Q: What does r2SCAN give for rhombohedral BiGaO3 (R3c)?
A: The atomic volume is 12 Å³/atom.

Task: estimate the LDA result for Ge3Sn6C (R3m).
Answer: atomic volume 26 Å³/atom

Q: What does HISS give for cubic MgHfFe4 (F-43m) (remark: doubtful)?
A: The atomic volume is 16 Å³/atom.

Q: What does LDA give for tetragonal ordered SrS0.5Se0.5 (P4/mmm)?
A: The atomic volume is 27 Å³/atom.

Task: estimate the MACE-MPA-0 (machine-learned potential) result for orthorhombic RuRh2 (Immm).
Answer: atomic volume 14 Å³/atom

Q: What does HISS give for monoclinic Co3Ni5 (P2/m) (remark: doubtful: the cell isn't fully relaxed)?
A: The atomic volume is 12 Å³/atom.

Q: What does r2SCAN give for hexagonal strontium telluride (P6_3/mmc) (uniaxial strain ∥ [11-20]: +1.2%)?
A: The atomic volume is 38 Å³/atom.

Task: estimate the PBEsol result for hexagonal dinickel germanide (P6_3/mmc) (-1% (11-20) biaxial strain).
Answer: atomic volume 11 Å³/atom

Task: estimate the PBEsol result for hexagonal calcium zinc oxysulfide (P6_3mc).
Answer: atomic volume 17 Å³/atom

Task: estimate the PBEsol result for tetragonal PtPdNi2Si2 (P4mm) (uniaxial strain ∥ [001]: +1.6%).
Answer: atomic volume 13 Å³/atom

Q: What does r2SCAN+rVV10 give for tetragonal Y3Ru2Au (P4/mmm) (uniaxial strain ∥ [100]: +3%)?
A: The atomic volume is 21 Å³/atom.

Task: estimate the TM result for monoclinic In3GaAlSb5 (Cm) (remark: doubtful: the cell isn't fully relaxed).
Answer: atomic volume 32 Å³/atom

Q: What does PBEsol give for tetragonal TiSi4C5 (I-4)?
A: The atomic volume is 11 Å³/atom.

Task: estimate the PET-OMat-S (machine-learned potential) result for rhombohedral Y2LuAlO6 (R-3).
Answer: atomic volume 12 Å³/atom

Q: What does PET-MAD-S 1.6 (machine-learned potential) give for stannite Cu2HgSnS4?
A: The atomic volume is 21 Å³/atom.

Task: estimate the PBEsol result for In2Al5As4Bi3 (R3m) (-1.6% uniaxial strain along [1-100]).
Answer: atomic volume 28 Å³/atom